Calculated properties

Hg2SSe in Cm by PET-OMAD-S (machine-learned potential) => bulk modulus B 53 GPa
TaMo in Cmmm by PET-OMAD-S (machine-learned potential) => bulk modulus B 218 GPa